Simulation summary

| Compound | Space group | Case | Functional | Lattice constant a [Å] | Lattice constant b [Å] | Lattice constant c [Å] | Density [g/cm³] | Mean distance to the nearest neighbour [Å] | Shortest distance from Bi to its first shell of neighbours [Å] | experiment |
|---|---|---|---|---|---|---|---|---|---|---|
| monoclinic BaBiO3 | C2/m | +1.5% uniaxial strain along [001] | DFT-r2SCAN | 10.68 | 6.119 | 6.308 | 7.838 | 2.268 | 2.131 | BaBiO3 (perovskite, C2/m): a = 4.354 Å (pseudo-cubic cell parameter of monoclinic crystal, powder x-ray diffraction, on the paper's own axes); unstrained BaBiO3 (orthorhombic): density 7.88 g/cm³ |